Simulation summary

LDA gives NiCu3 in P4/mmm (remark: doubtful: it includes the strain energy of another functional's geometry) an energy difference ΔE with respect to the I4/mmm phase of 0.60 meV/atom.

HSE06 gives Rh3Pt in Cmmm (remark: doubtful: it includes the strain energy of another functional's geometry) an energy difference ΔE with respect to the I4/mmm phase of 17.17 meV/atom.

HSE06 predicts that BaMg2Sb2 in C2/c (remark: doubtful: it includes the strain energy of another functional's geometry) has an energy difference ΔE with respect to the I4/mmm phase of 55.01 meV/atom.